SbAsTe3 (space group C2/m) / r2SCAN+rVV10 / elastic modulus c11: 40.0 GPa / elastic modulus c12: 6.5 GPa / elastic modulus c13: 8.6 GPa / elastic modulus c22: 81.4 GPa / elastic modulus c23: 24.3 GPa / elastic modulus c33: 40.0 GPa
BaGeSi (space group P213) / r2SCAN / elastic modulus c11: 83.2 GPa / elastic modulus c12: 35.4 GPa / elastic modulus c44: 41.2 GPa
Ba2HfSnO6 (space group Fm-3m) / r2SCAN / elastic modulus c11: 309 GPa / elastic modulus c12: 94.6 GPa / elastic modulus c44: 101 GPa
orthorhombic CuHgSI (space group Pna21, orthorhombic) / r2SCAN+rVV10 / elastic modulus c11: 63.3 GPa / elastic modulus c12: 34.8 GPa / elastic modulus c13: 27.0 GPa / elastic modulus c22: 53.1 GPa / elastic modulus c23: 28.3 GPa / elastic modulus c33: 68.9 GPa
triclinic Ca3GeSi2O9 (space group P-1, triclinic) / r2SCAN / elastic modulus c11: 178 GPa / elastic modulus c12: 51.7 GPa / elastic modulus c13: 52.5 GPa / elastic modulus c22: 186 GPa / elastic modulus c23: 68.8 GPa / elastic modulus c33: 161 GPa
monoclinic CrNbO4 (space group C2/m, monoclinic) / r2SCAN+U / elastic modulus c44: 48.3 GPa / elastic modulus c55: 54.6 GPa / elastic modulus c66: 52.2 GPa / elastic modulus c15: -2.7 GPa / elastic modulus c25: -6.3 GPa / elastic modulus c35: 9.5 GPa
ZrMoO4 (space group C2/m) / r2SCAN+U / elastic modulus c44: 99.8 GPa / elastic modulus c55: 89.8 GPa / elastic modulus c66: 36.1 GPa / elastic modulus c15: 9.2 GPa / elastic modulus c25: 0.2 GPa / elastic modulus c35: 0.0 GPa
cubic Hf3Ni3As4 (space group I-43d, cubic) / r2SCAN / elastic modulus c11: 272 GPa / elastic modulus c12: 98.2 GPa / elastic modulus c44: 68.3 GPa
Au2S (space group Cmcm) / r2SCAN / elastic modulus c11: 169 GPa / elastic modulus c12: 48.4 GPa / elastic modulus c13: 40.8 GPa / elastic modulus c22: 72.8 GPa / elastic modulus c23: 55.0 GPa / elastic modulus c33: 77.6 GPa
Ho6FeBi2 (space group P-62m) / r2SCAN+rVV10 / elastic modulus c11: 110 GPa / elastic modulus c12: 39.6 GPa / elastic modulus c13: 44.5 GPa / elastic modulus c33: 85.7 GPa / elastic modulus c44: 49.1 GPa
triclinic ZnAl2Se3S (space group P1, triclinic) / r2SCAN / elastic modulus c45: -0.1 GPa / elastic modulus c46: 0.1 GPa / elastic modulus c56: 0.4 GPa
monoclinic Zn3TeSe2 (space group Cc, monoclinic) / r2SCAN+rVV10 / elastic modulus c44: 24.6 GPa / elastic modulus c55: 24.4 GPa / elastic modulus c66: 31.7 GPa / elastic modulus c15: 10.0 GPa / elastic modulus c25: -10.0 GPa / elastic modulus c35: -0.1 GPa
LaNiRhZn (space group R3m) / r2SCAN / elastic modulus c11: 132 GPa / elastic modulus c12: 30.5 GPa / elastic modulus c13: 50.4 GPa / elastic modulus c33: 130 GPa / elastic modulus c44: 16.2 GPa / elastic modulus c14: -0.6 GPa
orthorhombic Sr2AlSbSe5 (space group Cmc21, orthorhombic) / r2SCAN+rVV10 / elastic modulus c11: 94.2 GPa / elastic modulus c12: 26.2 GPa / elastic modulus c13: 32.0 GPa / elastic modulus c22: 68.2 GPa / elastic modulus c23: 32.3 GPa / elastic modulus c33: 62.5 GPa
monoclinic SbAsSe3 (space group P21/m, monoclinic) / r2SCAN+rVV10 / elastic modulus c46: -5.4 GPa
rhombohedral CrF3·9H2O (space group R3, rhombohedral) / r2SCAN+U+rVV10 / elastic modulus c15: 3.3 GPa